DFT results

* gas-phase reaction SnI3 → SnI2 + I: a collision-limit estimate on CCSD(T)//PBE0-D3(BJ) (remark: not checked against measurements) log10 of an upper bound on the high-pressure rate constant in s⁻¹ (200 °C) 6.2, log10 of an upper bound on the high-pressure rate constant in s⁻¹ (300 °C) 8.0, log10 of an upper bound on the high-pressure rate constant in s⁻¹ (400 °C) 9.3